{"formula": "Al7BN8", "sg": "Cm", "case": "Pb on B's site, an ordered alloy", "xc": "DD-RSH-CAM", "distance from the Pb atom to its nearest neighbour, N (charge +1) [Å]": 2.12, "displacement of the Pb atom from the lattice site (charge +1) [Å]": 0.08, "distance from the Pb atom to its nearest neighbour, N (charge 0) [Å]": 2.24, "displacement of the Pb atom from the lattice site (charge 0) [Å]": 0.09, "distance from the Pb atom to its nearest neighbour, N (charge -1) [Å]": 2.33, "displacement of the Pb atom from the lattice site (charge -1) [Å]": 0.11}